When ULiNa$_{2}$O$_{4}$ (I4/mmm) is calculated with DFT-r2SCAN, the shear modulus is 47 GPa and the Young's modulus is 115 GPa.
When HfLa$_{3}$O (Pm-3m) is calculated with r2SCAN+rVV10, the bulk modulus is 69 GPa.
When the (151) surface of TiNb5 (Cmmm) is calculated with DFT-r2SCAN, the work function is 4.07 eV.
When Sc4SeS5 (Cm) is calculated with DFT-HSE06, the calculated band gap is 1.71 eV.